Calculated properties

HSE06-D3(BJ)//r2SCAN+rVV10 predicts that the etch step (*O)SiF3 + PF5(g) → *OPF4 + SiF4(g) (PF5 breaking the last Si-O back bond; once the site has reacted with 1 HF) on α-quartz SiO2(0001) slab at a geminal hydroxyl coverage of 9.7 OH/nm² (1.44 nm² cell) (remark: not checked against measurements; includes a rearrangement after desorption; other bonds change too) has an E_des of the gaseous product of -2.10 eV.